First-principles data

Ga5Al5C6P2 (P3m1) was studied in DFT-PBEsol, where its calculated density equals 4.211 g/cc, its mean nearest-neighbour (NN) spacing equals 2.055 Å, its lattice parameter a equals 3.441 Å, its unit-cell edge length c equals 23.75 Å and its mean distance between the phosphorus site and the 4 closest atoms equals 2.276 Å.